Sc4Np4O11 (Pm); r2SCAN+U; Sc–O nearest-neighbor distance: 2.08 Å; Np–O nearest-neighbor distance: 2.32 Å
Cs2PS4 (P21/m); r2SCAN+rVV10; P–S nearest-neighbor distance: 1.99 Å; Cs–S nearest-neighbor distance: 3.37 Å
Ag4Sc2Zn5 (Fmmm); r²SCAN; Zn–Zn nearest-neighbor distance: 2.53 Å; Ag–Zn nearest-neighbor distance: 2.59 Å; Sc–Ag nearest-neighbor distance: 2.97 Å
InRuTi2 (P4/mmm); r²SCAN; Ti–Ru nearest-neighbor distance: 2.63 Å; In–In nearest-neighbor distance: 3.03 Å
La3O6Pb (R-3); r²SCAN; Pb–O nearest-neighbor distance: 2.21 Å; La–O nearest-neighbor distance: 2.35 Å
AmBa2O6Pt (C2/m); r²SCAN; Pt–O nearest-neighbor distance: 2.00 Å; Am–O nearest-neighbor distance: 2.18 Å; Ba–O nearest-neighbor distance: 2.82 Å
RbNbO3 (P4mm); r²SCAN; Nb–O nearest-neighbor distance: 1.78 Å; Rb–O nearest-neighbor distance: 2.90 Å
Nd5Mg41 (I4/m); r²SCAN; Mg–Mg nearest-neighbor distance: 2.86 Å; Nd–Mg nearest-neighbor distance: 3.40 Å
CuSeSnTe2Y (Cmcm); r2SCAN+rVV10; Cu–Se nearest-neighbor distance: 2.52 Å; Cu–Te nearest-neighbor distance: 2.62 Å; Y–Se nearest-neighbor distance: 2.84 Å; Sn–Se nearest-neighbor distance: 3.14 Å
CuNbSe2 (P21/m); r²SCAN; Cu–Se nearest-neighbor distance: 2.41 Å; Nb–Se nearest-neighbor distance: 2.59 Å
CdGdRbS3 (Cmcm); r2SCAN+rVV10; Cd–S nearest-neighbor distance: 2.47 Å; Gd–S nearest-neighbor distance: 2.80 Å; Rb–S nearest-neighbor distance: 3.33 Å
S8SnV4 (F-43m); r²SCAN; V–S nearest-neighbor distance: 2.32 Å; Sn–S nearest-neighbor distance: 2.42 Å